| Crystal | Symmetry | Case | Method | Result |
|---|---|---|---|---|
| Na2PbCd3O6 | P3_112, No. 151 | - | DFT-HSE06 | magnetic moment 0.00 μB per atom |
| Pb2Ti3SnW3O18 | P-1, No. 2 | - | DFT-r2SCAN | density 7.52 g/cm³; energy above competing phases 24 meV/atom; cohesive energy 6.09 eV/atom |
| Mg2NiO3 | Immm, No. 71 | temperature: 300, grain: 20 | Boltzmann equation in PET-OMat, on a structure that the potential relaxed and DFT didn't | mean lattice thermal conductivity in grains of 20 nm at 300 K by the Boltzmann equation in a learned potential 8.05 W/(m K) |
| WMo2Re | Fm-3m | (211) surface | DFT-r2SCAN | work function 4.30 eV |